According to DFT-LDA, Ta2MoSi6 [I4/mmm] (remark: doubtful: it includes the strain energy of another functional's geometry) has an energy of formation of -0.51 eV per atom.

According to DFT-LDA, MgSnZnO3 [P3m1] (remark: doubtful: it includes the strain energy of another functional's geometry) has an energy of formation of -1.93 eV per atom.